| compound | space group | experimental value | functional | remark | formation energy per atom [eV atom⁻¹] |
|---|---|---|---|---|---|
| BeGeN2 | I-42d | - | DFT (r2SCAN) | - | -0.8 |
| Ag3PO4 | P-3m1 | Ag3PO4 (cubic, P-43n): formation enthalpy -990 kJ/mol, or -1.28 eV/atom (298 K) | rVV10 | - | -1.2 |
| Hf4Si3Ge | Pm | - | DFT (LDA) | doubtful: it includes the strain energy of another functional's geometry | -0.8 |
| Mg3AuAg2 | P4/mmm | - | PET-MAD-S 1.6 (machine-learned potential) | - | -0.4 |
| Li2InGaSe4 | I-4 | - | r²SCAN+D3(BJ)-ATM | - | -1.1 |
| Co3NiMn4 | Im-3m | - | MS0 | - | -0.3 |
| AgCdInSe3 | Cm | - | DFT (LDA) | doubtful: it includes the strain energy of another functional's geometry | -0.4 |
| Co4Ti3Mn | Im-3m | - | r²SCAN+rVV10 | - | -0.4 |
| ordered W1.5Mo1.5Rh | P-4m2 | - | DFT (r2SCAN) | - | 0.1 |
| SrGeSe2 | Cm | - | PET-OMAD-S (machine-learned potential) | - | -1.1 |
| AsP3Te6 | Cm | - | HSE06+D3(BJ) | - | 0.1 |
| V2N | Pnnm | V2N (P-31m): formation enthalpy -264.5 kJ/mol, or -0.9138 eV/atom (298 K) | revTPSS | doubtful: it includes the strain energy of another functional's geometry | -1.0 |
| Ba2SrSc | Pmmm | - | PET-MAD-S 1.6 (machine-learned potential) | - | 0.3 |
| Ti2Ru | I4/mmm | - | hybrid DFT (HSE06) | doubtful: it includes the strain energy of another functional's geometry | -0.6 |
| ordered Ba0.25Sr1.75Au | P3m1 | - | SevenNet-l3i5 (machine-learned potential) | - | -0.6 |
| Cu2TeBr6 | R-3 | - | DFT (LDA) | doubtful: it includes the strain energy of another functional's geometry | -0.5 |
| KRbSiF2Cl4 | Cm | - | SevenNet-0 (machine-learned potential) | - | -2.1 |
| Ba5In | P4/mmm | - | r²SCAN+SOC | - | -0.2 |
| AgYS2 | I41/amd | - | hybrid DFT (HSE06) | doubtful: it includes the strain energy of another functional's geometry | -1.5 |
| Y2Pt3Zn | R-3m | - | N12 | - | -1.0 |
| ordered Sn0.375Ge0.25Si0.375 | P3m1 | - | OFR2 | - | 0.2 |
| BeCd4SSe4 | R3m | - | DFT (r2SCAN) | - | -0.7 |
| Zn5S2SeTe2 | Cm | - | hybrid DFT (HSE06) | - | -0.8 |
| Ga2STe2 | Cc | - | r²SCAN+SOC | doubtful: it includes the strain energy of another functional's geometry | -0.5 |